| compound | space group | system | method | remark | result |
|---|---|---|---|---|---|
| LiO₂Cl | No. 15 | - | r2SCAN meta-GGA | - | static permittivity 8.1 |
| Cu3In2RhO6 | C2/m | - | DFT (PBEsol) | - | density 6.613 g/cm³; mean distance to the nearest neighbour 1.902 Å; lattice constant a 5.605 Å; lattice constant b 9.729 Å; lattice constant c 6.016 Å; β of the conventional cell 108.6 ° |
| Ba₂Bi₂O₇ | No. 74 | - | SevenNet-l3i5 (machine-learned potential) | without LO-TO splitting | top optical phonon 584 cm⁻¹ |
| Cd4Zn2Se3STe2 | C2 | - | r2SCAN meta-GGA | without LO-TO splitting | top optical phonon 261 cm⁻¹ |
| Ta₂BP | No. 194 | - | DFT (PBEsol) | - | energy of formation -0.91 eV per atom |
| beta-aluminium titanate | - | +2.4% uniaxial deformation along [010], cell otherwise fixed | r2SCAN meta-GGA | - | static permittivity 15.7 |
| MgNbCo2 | P4/mmm | - | r2SCAN meta-GGA | - | volume 14.5 Å³ per atom |
| LaInCu₂O₄ | No. 164 | - | mBEEF | - | energy of formation -1.86 eV per atom |
| Sr₄In₆O₁₂Te | No. 217 | - | r2SCAN meta-GGA | - | volume 23.4 Å³ per atom |
| HfTiZn | No. 129 | - | MACE-MPA-0 (machine-learned potential) | - | bulk modulus 106 GPa |
| Y₅Mg | No. 187 | - | HSEsol+SOC | - | density of states within about 0.2 eV of the Fermi level 1.360 states/eV per atom |
| InAl₂P₂Bi | No. 156 | - | PET-OMAD-S (machine-learned potential) | - | energy of formation -0.17 eV per atom |